Calculated properties

TiMoRu3Ir3 (P4mm) / DFT (PBEsol) / density of states within about 0.2 eV of the Fermi level: 0.806 states/eV per atom / shear modulus (Hill average): 171.7 GPa / Young's modulus (Hill average): 437.0 GPa / elastic constant C11: 468.9 GPa / elastic constant C12: 253.2 GPa / elastic constant C13: 244.1 GPa
WTiN (C2/m), on the lattice of WMoN / v2-sregTM / density of states within about 0.2 eV of the Fermi level: 0.672 states/eV per atom
TaNbWMo (I4/mmm), -1% equibiaxial strain in (001) / r2SCAN+SOC / density of states within about 0.2 eV of the Fermi level: 0.615 states/eV per atom / energy relative to the unstrained cell: 4.316 meV/atom / mean in-plane stress, positive in tension: -4.150 GPa
HfTaSi (Ima2), using the HfZrSi cell parameters / HSE06 hybrid DFT / density of states within about 0.2 eV of the Fermi level: 0.452 states/eV per atom
β-Ti3Au / AM05 / density of states within about 0.2 eV of the Fermi level: 0.996 states/eV per atom
Hf2Zr2CN3 (Pmm2) / OFR2 / density of states within about 0.2 eV of the Fermi level: 0.307 states/eV per atom
InGa3P2Sb2 (Pm) / r2SCAN-L / density of states within about 0.2 eV of the Fermi level: 0.026 states/eV per atom
CoAu2CuSn2 (Immm), uniaxial [100] strain of -1.5% / PBEsol+SOC (remark: not the ground state) / density of states within about 0.2 eV of the Fermi level: 0.615 states/eV per atom / largest spin moment on one atom: 0.788 μB / largest orbital moment on one atom, in size: 0.097 μB
Hf3Ti2In (Cmmm) / r2SCAN+D3(BJ) / density of states within about 0.2 eV of the Fermi level: 1.102 states/eV per atom
TaNb5 (Cmmm) / r2SCAN meta-GGA / density of states within about 0.2 eV of the Fermi level: 1.405 states/eV per atom / shear modulus (Hill average): 37.10 GPa / Young's modulus (Hill average): 104.1 GPa / Poisson's ratio (Hill average): 0.403 / longitudinal speed of sound in a polycrystal: 4.808 km/s / transverse speed of sound in a polycrystal: 1.935 km/s
Hf2GaBi3 (P-4m2) / MS-B86bl / density of states within about 0.2 eV of the Fermi level: 0.453 states/eV per atom
WCr2 (Fd-3m) / DFT-LDA / density of states within about 0.2 eV of the Fermi level: 1.500 states/eV per atom
NbRuCu (I4mm) / r2SCAN-L / density of states within about 0.2 eV of the Fermi level: 0.705 states/eV per atom / mean Fermi velocity: 2.031 10⁵ m/s
NbTi2Mo5 (I4/mmm), on the lattice of NbW2Mo5 / r2SCAN meta-GGA / density of states within about 0.2 eV of the Fermi level: 1.058 states/eV per atom
Ru2Co2Ni (P2/m), -1% equibiaxial strain in (001) / rev-vdW-DF2 / density of states within about 0.2 eV of the Fermi level: 1.310 states/eV per atom / spin polarisation near the Fermi level: -27.79 % / largest spin moment on one atom: 1.698 μB
YTi2InC (P4/mmm) / r2SCAN meta-GGA / density of states within about 0.2 eV of the Fermi level: 0.804 states/eV per atom